DFT results

Formula, System, Functional, Result
the first intermediate in the aqueous cleavage of the Si-O bond of SiF3-OSi(OH)3 (a cluster model of SiO2) by water (helped by HF), "3 further explicit waters, etchant at 1 mol/L, associative path; at this point: adduct", ωB97M-V/SMD//B3LYP-D4, Si-O Wiberg bond order (bond to the leaving group) 0.70; intrinsic atomic orbital charge on the central Si 2.05 e; intrinsic atomic orbital charge on the leaving O -1.03 e
first transition state in the aqueous cleavage of the Si-O bond of Si(OH)2-O in the ring Si(OH)2O(Si(OH)2O)3 (a cluster model of SiO2) by water, "3 further explicit waters, in pure water, associative path; at this point: Si-O forms", ωB97M-V/SMD//B3LYP-D4, Si-O Wiberg bond order (bond to the leaving group) 0.64; intrinsic atomic orbital charge on the central Si 1.92 e; intrinsic atomic orbital charge on the leaving O -1.02 e; Si-O Wiberg bond order (forming bond) 0.20
the second transition state in the aqueous cleavage of the Si-O bond of Si((CH2)3NH2)(OH)2-OSiH3 (a cluster model of a low-k film or a silane's monolayer) by water, "3 further explicit waters, in pure water, associative path; at this point: H transfer", ωB97M-V/SMD//B3LYP-D4, Si-O Wiberg bond order (bond to the leaving group) 0.56; intrinsic atomic orbital charge on the central Si 1.75 e; intrinsic atomic orbital charge on the leaving O -1.04 e
second intermediate in the aqueous cleavage of the Si-O bond of SiF3-OSi(CH3)3 (a cluster model of a silylated oxide or low-k film) by HF2⁻, "3 further explicit waters, etchant at 1 mol/L, associative path; at this point: adduct", ωB97M-V/SMD//B3LYP-D4, Si-O Wiberg bond order (bond to the leaving group) 0.40; intrinsic atomic orbital charge on the central Si 2.00 e; intrinsic atomic orbital charge on the leaving O -0.82 e
third transition state in the aqueous cleavage of the Si-O bond of SiF3-OSiH3 (a cluster model of SiO2) by water (helped by H2PO4⁻), "3 further explicit waters, etchant at 1 mol/L, associative path; at this point: H transfer", ωB97M-V/SMD//B3LYP-D4, Si-O Wiberg bond order (bond to the leaving group) 0.43; intrinsic atomic orbital charge on the central Si 2.01 e; intrinsic atomic orbital charge on the leaving O -0.90 e
third transition state in the aqueous cleavage of the Si-O bond of Si(OH)2-O in the ring Si(OH)2O(SiH2O)4 (a cluster model of SiO2) by HF with H3O⁺, "3 further explicit waters, etchant at 1 mol/L, its parts already together, associative path; at this point: 2 H transfers", ωB97M-V/SMD//B3LYP-D4, Si-O Wiberg bond order (bond to the leaving group) 0.44; intrinsic atomic orbital charge on the central Si 1.93 e; intrinsic atomic orbital charge on the leaving O -0.90 e
TS2 for NH3-assisted Si–O hydrolysis of Si(OSiH3)(OH)2-OSiH3 (SiO2 cluster model) in water, "3 further explicit waters, etchant at 1 mol/L, associative path; at this point: Si-O breaks", ωB97M-V/SMD//B3LYP-D4, Si-O Wiberg bond order (bond to the leaving group) 0.21; intrinsic atomic orbital charge on the central Si 1.89 e; intrinsic atomic orbital charge on the leaving O -1.05 e
fourth transition state in the aqueous cleavage of the Si-O bond of Si(OH)F2-OSi(OH)3 (a cluster model of SiO2) by HF2⁻ with NH4⁺, "3 further explicit waters, etchant at 1 mol/L, its parts already together, associative path; at this point: Si-O breaks", ωB97M-V/SMD//B3LYP-D4, Si-O Wiberg bond order (bond to the leaving group) 0.14; intrinsic atomic orbital charge on the central Si 2.01 e; intrinsic atomic orbital charge on the leaving O -0.89 e
"1st intermediate of aq. Si-O cleavage by HF (Si(OH)3-OSi(OSiH3)3, cluster model for SiO2)", "3 further explicit waters, etchant at 1 mol/L, associative path; at this point: adduct", ωB97M-V/SMD//B3LYP-D4, Si-O Wiberg bond order (bond to the leaving group) 0.66; intrinsic atomic orbital charge on the central Si 1.92 e; intrinsic atomic orbital charge on the leaving O -1.02 e; Si-F Wiberg bond order (new bond) 0.49
intermediate in the aqueous cleavage of the Si-O bond of SiH(SiH3)2-OH (a cluster model of silicon) by HF with H3O⁺, "3 further explicit waters, etchant at 1 mol/L, its parts already together, associative path; at this point: adduct", ωB97M-V/SMD//B3LYP-D4, Si-O Wiberg bond order (bond to the leaving group) 0.16; intrinsic atomic orbital charge on the central Si 0.69 e; intrinsic atomic orbital charge on the leaving O -0.76 e; Si-F Wiberg bond order (new bond) 0.50
first transition state in the aqueous cleavage of the Si-O bond of Si(OSiH3)(OH)2-OSiH3 (a cluster model of SiO2) by F⁻ with NH4⁺, "3 further explicit waters, etchant at 1 mol/L, its parts already together, associative path; at this point: Si-F forms", ωB97M-V/SMD//B3LYP-D4, Si-O Wiberg bond order (bond to the leaving group) 0.63; intrinsic atomic orbital charge on the central Si 1.89 e; intrinsic atomic orbital charge on the leaving O -1.03 e; Si-F Wiberg bond order (forming bond) 0.24
third intermediate in the aqueous cleavage of the Si-O bond of SiF2-O in the ring SiF2O(SiH2O)4 (a cluster model of SiO2) by acid hydrolysis with H3O⁺, "3 further explicit waters, etchant at 1 mol/L, associative path; at this point: adduct", ωB97M-V/SMD//B3LYP-D4, Si-O Wiberg bond order (bond to the leaving group) 0.37; intrinsic atomic orbital charge on the central Si 1.99 e; intrinsic atomic orbital charge on the leaving O -0.83 e
fifth transition state in the aqueous cleavage of the Si-O bond of Si(OSiH3)3-OH (a cluster model of SiO2) by HF with HCl, "3 further explicit waters, etchant at 1 mol/L, its parts already together, associative path; at this point: Si-O breaks", ωB97M-V/SMD//B3LYP-D4, Si-O Wiberg bond order (bond to the leaving group) 0.23; intrinsic atomic orbital charge on the central Si 1.94 e; intrinsic atomic orbital charge on the leaving O -0.70 e
the third transition state in the aqueous cleavage of the Si-O bond of Si(OH)3-OGa(OH)2(H2O) (a cluster model of a silicate of Ga) by HF with H3O⁺, "3 further explicit waters, etchant at 1 mol/L, its parts already together, associative path; at this point: 2 H transfers", ωB97M-V/SMD//B3LYP-D4, Si-O Wiberg bond order (bond to the leaving group) 0.65; intrinsic atomic orbital charge on the central Si 1.93 e; intrinsic atomic orbital charge on the leaving O -0.93 e
first transition state in the aqueous cleavage of the Si-O bond of Si(OH)2-O in the ring Si(OH)2O(Si(OH)2O)2 (a cluster model of strained SiO2) by water (helped by H3PO4), "3 further explicit waters, etchant at 1 mol/L, associative path; at this point: Si-O forms", ωB97M-V/SMD//B3LYP-D4, Si-O Wiberg bond order (bond to the leaving group) 0.64; intrinsic atomic orbital charge on the central Si 1.91 e; intrinsic atomic orbital charge on the leaving O -1.03 e; Si-O Wiberg bond order (forming bond) 0.21
the first intermediate in the aqueous cleavage of the Si-O bond of SiF3-OGe(OH)3 (a cluster model of SiGe's oxide) by water (helped by H3PO4), "3 further explicit waters, etchant at 1 mol/L, associative path; at this point: adduct", ωB97M-V/SMD//B3LYP-D4, Si-O Wiberg bond order (bond to the leaving group) 0.70; intrinsic atomic orbital charge on the central Si 2.00 e; intrinsic atomic orbital charge on the leaving O -0.97 e
first transition state for cleavage of the Si–O bond in the SiO2 cluster model Si(OH)F2-OSi(OH)3 by OH⁻ in aqueous solution, "3 further explicit waters, etchant at 1 mol/L, associative path; at this point: Si-O forms and H transfer", ωB97M-V/SMD//B3LYP-D4, Si-O Wiberg bond order (bond to the leaving group) 0.74; intrinsic atomic orbital charge on the central Si 1.99 e; intrinsic atomic orbital charge on the leaving O -1.03 e; Si-O Wiberg bond order (forming bond) 0.25
INT2 for Si–O cleavage by H3PO4 in the SiO2 cluster model Si(OH)F2-OSiH3 in aqueous solution, "3 further explicit waters, etchant at 1 mol/L, associative path; at this point: adduct", ωB97M-V/SMD//B3LYP-D4, Si-O Wiberg bond order (bond to the leaving group) 0.39; intrinsic atomic orbital charge on the central Si 1.99 e; intrinsic atomic orbital charge on the leaving O -0.85 e
first intermediate in the aqueous cleavage of the Si-O bond of Si(OSiH3)(OH)2-OSiH3 (a cluster model of SiO2) by HF2⁻ with NH4⁺, "3 further explicit waters, etchant at 1 mol/L, its parts already together, associative path; at this point: adduct", ωB97M-V/SMD//B3LYP-D4, Si-O Wiberg bond order (bond to the leaving group) 0.67; intrinsic atomic orbital charge on the central Si 1.89 e; intrinsic atomic orbital charge on the leaving O -1.02 e; Si-F Wiberg bond order (new bond) 0.43
"the intermediate in the aqueous cleavage of the Si-O bond of C8H24O4Si4 (SMILES C[Si]1(C)O[Si](C)(C)O[Si:1](C)(C)[O:2][Si](C)(C)O1, between its mapped atoms) by acid hydrolysis with H3O⁺", "3 further explicit waters, etchant at 1 mol/L, associative path; at this point: adduct", ωB97M-V/SMD//B3LYP-D4, Si-O Wiberg bond order (bond to the leaving group) 0.37; intrinsic atomic orbital charge on the central Si 1.63 e; intrinsic atomic orbital charge on the leaving O -0.83 e
first transition state in the aqueous cleavage of the Si-O bond of SiF3-OSi(OH)3 (a cluster model of SiO2) by HF with acetic acid, "3 further explicit waters, etchant at 1 mol/L, its parts already together, associative path; at this point: Si-F forms and H transfer", ωB97M-V/SMD//B3LYP-D4, Si-O Wiberg bond order (bond to the leaving group) 0.77; intrinsic atomic orbital charge on the central Si 2.10 e; intrinsic atomic orbital charge on the leaving O -1.02 e; Si-F Wiberg bond order (forming bond) 0.17
first transition state in the aqueous cleavage of the Si-O bond of Si(OPO(OH)2)(OSiH3)2-OSiH3 (a cluster model of SiO2) by water (helped by H3PO4), "3 further explicit waters, etchant at 1 mol/L, associative path; at this point: Si-O forms", ωB97M-V/SMD//B3LYP-D4, Si-O Wiberg bond order (bond to the leaving group) 0.73; intrinsic atomic orbital charge on the central Si 1.89 e; intrinsic atomic orbital charge on the leaving O -1.00 e; Si-O Wiberg bond order (forming bond) 0.24
intermediate species in Si–O bond rupture through attack of OH⁻ on Si(OH)2F-OSi(OH)3 (a molecular model of SiO2) in aqueous medium, "2 further explicit waters, etchant at 1 mol/L, associative path; at this point: adduct", ωB97M-V/SMD//B3LYP-D4, Si-O Wiberg bond order (bond to the leaving group) 0.56; intrinsic atomic orbital charge on the central Si 1.91 e; intrinsic atomic orbital charge on the leaving O -1.05 e
fourth transition state in the aqueous cleavage of the Si-O bond of SiF3-OSi(OH)2F (a cluster model of SiO2) by H3PO4, "3 further explicit waters, etchant at 1 mol/L, associative path; at this point: Si-O breaks and H transfer", ωB97M-V/SMD//B3LYP-D4, Si-O Wiberg bond order (bond to the leaving group) 0.11; intrinsic atomic orbital charge on the central Si 2.01 e; intrinsic atomic orbital charge on the leaving O -0.87 e